Simulation summary

Calculations on a nearest-neighbor Ti_Hf–Y_Hf pair in monoclinic hafnium(IV) oxide (lowest-energy structure taken separately for each charge) with r²SCAN (remark: not checked against measurements) yield a relaxation volume in charge state -1 with the Fermi level at the valence band maximum of 3.6 Å3, an Ω_rel for q = -1 with EF at the conduction-band minimum of 2.8 Å3, a slope of defect formation energy vs. (001) biaxial tensile strain, charge state -1, Fermi level at VBM of -41 meV/% and a slope of defect formation energy vs. tensile strain, uniaxial stress along [100], charge -1, Fermi level at the valence band edge of -53 meV/%.

With r²SCAN, we obtain for a nearest-neighbor Ag_Zn–Hᵢ pair in zinc-blende ZnS (lowest-energy structure taken separately for each charge) (remark: the pair may not be bound; not checked against measurements) a relaxation volume in charge state -2 with the Fermi level at the valence band maximum of 12.4 Å3, an Ω_rel for q = -2 with EF at the conduction-band minimum of -6.3 Å3, a biaxial strain coefficient of the defect formation energy ((001) plane, tensile positive), lowest value over all orientations, charge state -2, Fermi energy at the valence-band edge of -50 meV/%, a max. slope of formation energy vs. (001) biaxial tensile strain across orientational variants of the defect, q = -2, EF = VBM of -47 meV/%, a lowest slope of formation energy vs. tensile strain among defect orientations, uniaxial stress along [110], charge -2, Fermi level at the valence band maximum of -39 meV/% and a max ∂E_form/∂ε for [110] uniaxial stress, tension positive, maximum taken over orientations, charge state q = -2, εF = VBM of -9 meV/%.

With HSE, we obtain for a nearest-neighbor As_N–Liᵢ pair in GaN (gallium mononitride) (lowest-energy structure taken separately for each charge) (remark: not checked against measurements) a relaxation volume in charge state +1 with the Fermi level at the valence band maximum of 21.9 Å3, an Ω_rel for q = +1 with EF at the conduction-band minimum of 28.0 Å3, a slope of defect formation energy vs. (001) biaxial tensile strain, charge state +1, Fermi level at VBM of -429 meV/%, a lowest slope of formation energy vs. tensile strain among defect orientations, uniaxial stress along [100], charge +1, Fermi level at the valence band maximum of -148 meV/% and a max ∂E_form/∂ε for [100] uniaxial stress, tension positive, maximum taken over orientations, charge state q = +1, εF = VBM of -141 meV/%.

With DD-r2SCAN, we obtain for a nearest-neighbor Si_C–Nᵢ pair in 4H-carborundum (#186) (lowest-energy structure taken separately for each charge) (remark: not checked against measurements) a relaxation volume in charge state +1 with the Fermi level at the valence band maximum of 18.2 Å3, an Ω_rel for q = +1 with EF at the conduction-band minimum of 18.7 Å3, a slope of defect formation energy vs. (001) biaxial tensile strain, charge state +1, Fermi level at VBM of -440 meV/%, a lowest slope of formation energy vs. tensile strain among defect orientations, uniaxial stress along [100], charge +1, Fermi level at the valence band maximum of -288 meV/% and a max ∂E_form/∂ε for [100] uniaxial stress, tension positive, maximum taken over orientations, charge state q = +1, εF = VBM of 42 meV/%.

Calculations on the Zn_Fe defect in bcc elemental iron with GGA-PBEsol (remark: the same calculation in RPBE missed its lab check) yield a relaxation volume of 1.4 Å3, a rate of change of formation energy with (110) in-plane biaxial tensile strain of -24 meV/% and a slope of defect formation energy vs. axial tensile strain, uniaxial stress in the [100] direction of -6 meV/%.

Calculations on the Inᵢ defect in theta-aluminum(III) oxide (in the lowest-energy configuration along its migration path) with GGA-PBEsol (remark: a rival form or path lies close; not checked against measurements) yield a relaxation volume in charge state +1 with the Fermi level at the valence band maximum of 28.9 Å3 and an Ω_rel for q = +1 with EF at the conduction-band minimum of 36.1 Å3.

Calculations on the Rh_Ge defect in argutite (germanium(IV) oxide) (lowest-energy structure taken separately for each charge) with HSE (remark: not checked against measurements) yield a relaxation volume in charge state +1 with the Fermi level at the valence band maximum of 3.3 Å3 and an Ω_rel for q = +1 with EF at the conduction-band minimum of 11.8 Å3.

Calculations on a nearest-neighbor Cd_In–P_In pair in InP (indium monophosphide) (lowest-energy structure taken separately for each charge) with HSE yield a relaxation volume in charge state +1 with the Fermi level at the valence band maximum of -15.6 Å3, an Ω_rel for q = +1 with EF at the conduction-band minimum of -1.4 Å3, a biaxial strain coefficient of the defect formation energy ((001) plane, tensile positive), lowest value over all orientations, charge state +1, Fermi energy at the valence-band edge of 53 meV/%, a max. slope of formation energy vs. (001) biaxial tensile strain across orientational variants of the defect, q = +1, EF = VBM of 68 meV/%, a lowest slope of formation energy vs. tensile strain among defect orientations, uniaxial stress along [110], charge +1, Fermi level at the valence band maximum of 23 meV/% and a max ∂E_form/∂ε for [110] uniaxial stress, tension positive, maximum taken over orientations, charge state q = +1, εF = VBM of 34 meV/%.

With DD-r2SCAN, we obtain for the Ni_Sn defect in rutile tin(IV) oxide (lowest-energy structure taken separately for each charge) (remark: not checked against measurements) a relaxation volume in charge state -2 with the Fermi level at the valence band maximum of 1.2 Å3 and an Ω_rel for q = -2 with EF at the conduction-band minimum of -16.0 Å3.

Calculations on He trapped at a vacancy of Ni in Al₃Ni₂ (#164) (helium with 8 Al and 5 Ni in its coordination shell) with r²SCAN (remark: rough, from a coarse k-mesh) yield a relaxation volume of 2.3 Å3.

Calculations on the Rh_Pt defect in Pt (platinum) with RPBE (remark: the same calculation in PBEsol missed its lab check) yield a relaxation volume of -1.6 Å3, a rate of change of formation energy with (111) in-plane biaxial tensile strain of 17 meV/% and a slope of defect formation energy vs. axial tensile strain, uniaxial stress in the [100] direction of 4 meV/%.

Calculations on the Naᵢ defect in ZnSe (zinc monoselenide) (in the lowest-energy configuration along its migration path) with GGA-PBEsol (remark: not checked against measurements) yield a relaxation volume in charge state +1 with the Fermi level at the valence band maximum of 17.6 Å3 and an Ω_rel for q = +1 with EF at the conduction-band minimum of 27.4 Å3.

With HSE, we obtain for a nearest-neighbor Sr_Hf–Hᵢ pair in HfZrO₄ (hafnium zirconate) (#7) (atomically ordered alloy, global-minimum geometry for each charge state q) (remark: not checked against measurements) a relaxation volume in charge state -1 with the Fermi level at the valence band maximum of 14.9 Å3, an Ω_rel for q = -1 with EF at the conduction-band minimum of 13.1 Å3, a slope of defect formation energy vs. (001) biaxial tensile strain, charge state -1, Fermi level at VBM of -258 meV/% and a slope of defect formation energy vs. tensile strain, uniaxial stress along [100], charge -1, Fermi level at the valence band edge of -57 meV/%.

With HSE, we obtain for a nearest-neighbor P_Si–Y_Zr pair in zircon-type ZrSiO₄ (lowest-energy structure taken separately for each charge) (remark: the pair may not be bound; not checked against measurements) a relaxation volume in charge state -2 with the Fermi level at the valence band maximum of 14.2 Å3, an Ω_rel for q = -2 with EF at the conduction-band minimum of 5.4 Å3, a slope of defect formation energy vs. (001) biaxial tensile strain, charge state -2, Fermi level at VBM of -179 meV/%, a lowest slope of formation energy vs. tensile strain among defect orientations, uniaxial stress along [100], charge -2, Fermi level at the valence band maximum of -87 meV/% and a max ∂E_form/∂ε for [100] uniaxial stress, tension positive, maximum taken over orientations, charge state q = -2, εF = VBM of -84 meV/%.

Calculations on a nearest-neighbor B_Si–Si_Hf pair in HfSiO₄ (hafnium(IV) silicate) (#141) (lowest-energy structure taken separately for each charge) with r²SCAN (remark: not checked against measurements) yield a relaxation volume in charge state -1 with the Fermi level at the valence band maximum of -14.3 Å3, an Ω_rel for q = -1 with EF at the conduction-band minimum of -18.3 Å3, a slope of defect formation energy vs. (001) biaxial tensile strain, charge state -1, Fermi level at VBM of 406 meV/%, a lowest slope of formation energy vs. tensile strain among defect orientations, uniaxial stress along [100], charge -1, Fermi level at the valence band maximum of 142 meV/% and a max ∂E_form/∂ε for [100] uniaxial stress, tension positive, maximum taken over orientations, charge state q = -1, εF = VBM of 243 meV/%.

With DD-r2SCAN, we obtain for Be on Al's site next to Si on Al's site in wurtzite AlN (P63mc) (in its lowest form at each charge) (remark: not checked against measurements) an Ω_rel at q = 0 of -7.5 Å3, a formation energy sensitivity to equibiaxial tensile strain in the (001) plane for the defect with charge 0, ∂E_form/∂ε of 158 meV/%, a lowest slope of formation energy vs. tensile strain among defect orientations, uniaxial stress along [100], charge 0 of 51 meV/% and a strain sensitivity of the defect formation energy under [100] uniaxial tensile stress, signed maximum over orientations (q = 0) of 65 meV/%.

With HSE, we obtain for a nearest-neighbor Cl_O–Fᵢ pair in m-zirconium(IV) oxide (lowest-energy structure taken separately for each charge) (remark: not checked against measurements) a relaxation volume in charge state -1 with the Fermi level at the valence band maximum of 9.4 Å3 and an Ω_rel for q = -1 with EF at the conduction-band minimum of 10.0 Å3.

Calculations on a nearest-neighbor Zr_Ga–Oᵢ pair in β-gallium sesquioxide (#12) (lowest-energy structure taken separately for each charge) with HSE (remark: the pair may not be bound; not checked against measurements) yield a relaxation volume in charge state +2 with the Fermi level at the valence band maximum of 16.0 Å3 and an Ω_rel for q = +2 with EF at the conduction-band minimum of 30.9 Å3.

Calculations on a nearest-neighbor Hf_La–Y_La pair in hexagonal lanthanum sesquioxide (lowest-energy structure taken separately for each charge) with HSE (remark: not checked against measurements) yield a relaxation volume in charge state -1 with the Fermi level at the valence band maximum of 0.2 Å3, an Ω_rel for q = -1 with EF at the conduction-band minimum of -0.6 Å3, a slope of defect formation energy vs. (001) biaxial tensile strain, charge state -1, Fermi level at VBM of 93 meV/%, a lowest slope of formation energy vs. tensile strain among defect orientations, uniaxial stress along [100], charge -1, Fermi level at the valence band maximum of -35 meV/% and a max ∂E_form/∂ε for [100] uniaxial stress, tension positive, maximum taken over orientations, charge state q = -1, εF = VBM of 43 meV/%.

Calculations on F trapped at a vacancy of Zr in ZrB₂ (zirconium boride) (#191) (F at a site neighboring 1 B) with r²SCAN (remark: rough, from a coarse k-mesh) yield a relaxation volume of 0.9 Å3.

With HSE, we obtain for Ga on Al's site next to a vacancy of Al in zinc-blende AlAs (F-43m) (in the lowest form on its migration path) (remark: a rival form or path lies close; not checked against measurements) a relaxation volume in charge state -3 with the Fermi level at the valence band maximum of -9.3 Å3 and an Ω_rel for q = -3 with EF at the conduction-band minimum of 1.0 Å3.

Calculations on a nearest-neighbor As_Ga–N_As pair in GaAs (gallium monoarsenide) (lowest-energy structure taken separately for each charge) with r²SCAN yield an Ω_rel at q = 0 of -17.1 Å3, a formation energy sensitivity to equibiaxial tensile strain in the (001) plane for the defect with charge 0, ∂E_form/∂ε of 89 meV/%, a lowest slope of formation energy vs. tensile strain among defect orientations, uniaxial stress along [110], charge 0 of -19 meV/% and a strain sensitivity of the defect formation energy under [110] uniaxial tensile stress, signed maximum over orientations (q = 0) of 106 meV/%.

Calculations on a nearest-neighbor Sr_La–Hᵢ pair in rhombohedral lanthanum aluminium oxide (lowest-energy structure taken separately for each charge) with DD-r2SCAN (remark: rough, as the host's stress is far from linear; the pair may not be bound; not checked against measurements) yield a relaxation volume in charge state -2 with the Fermi level at the valence band maximum of 6.8 Å3, an Ω_rel for q = -2 with EF at the conduction-band minimum of 9.4 Å3, a slope of defect formation energy vs. (001) biaxial tensile strain, charge state -2, Fermi level at VBM of -62 meV/%, a lowest slope of formation energy vs. tensile strain among defect orientations, uniaxial stress along [100], charge -2, Fermi level at the valence band maximum of -140 meV/% and a max ∂E_form/∂ε for [100] uniaxial stress, tension positive, maximum taken over orientations, charge state q = -2, εF = VBM of 64 meV/%.

With HSE, we obtain for a nearest-neighbor Ga_Si–N_O pair in α-quartz silicon(IV) oxide (#154) (lowest-energy structure taken separately for each charge) (remark: not checked against measurements) a relaxation volume in charge state -1 with the Fermi level at the valence band maximum of 12.4 Å3 and an Ω_rel for q = -1 with EF at the conduction-band minimum of -4.4 Å3.